Calculated properties

Ba2Sc2Cu2TeSe5 (Amm2) was studied in GGA-PBEsol, where its computed band gap equals 0.35 eV.
ordered Cs$_{0.5}$K$_{1.5}$In$_3$ (I4mm) was studied in DFT-LDA, where its computed band gap equals 0.00 eV.